DFT results

a-AlSiON (20.6 at.% Al, 17.6 at.% Si, 53.1 at.% O and 8.7 at.% N) by r²SCAN+rVV10 (remark: a learned potential made the glass) -> density 2.769 g/cc, E-modulus 116.512 GPa, mean cationic coordination number ⟨CN⟩ 4.174, mean nearest-neighbour bond distance 1.741 Å, formation energy -2.754 eV per atom